compound, method, work of separation [J/m²], shortest distance across [Å], interface dipole [eV]
"cubic GaN(110) on MgSe2(110), coincidence cell 2", r²SCAN+rVV10, 1.06, 2.01, -0.0699